First-principles data

compound & space group & system & theory & remark & result \\
\hline
Ra2Sn & Fm-3m & (111) surface, 9.8 Å film & HSEsol & - & computed VBM–CBM gap 0.22 eV \\
tetragonal MgIn$_2$Se$_4$ (magnesium indium selenide) & P-42m & antimony incorporated on the selenium sublattice, 1 out of 16 & r²SCAN+D4 & - & net spin magnetisation per cell 1 μB; maximum site-projected spin moment 0.405 μB \\
monoclinic TaTiNb$_{22}$ & C2/m & - & HSE06 & doubtful: it includes the strain energy of another functional's geometry & formation energy from the elements 0.01 eV atom⁻¹ \\
rhombohedral ordered Si$_{3.5}$Ge$_{1.5}$C$_2$ & R3 & - & GFN1-xTB (tight binding) & - & computed largest spacing between adjacent energy levels near the Fermi level 0.958 eV; computed electronic gap between occupied and empty levels 0.958 eV \\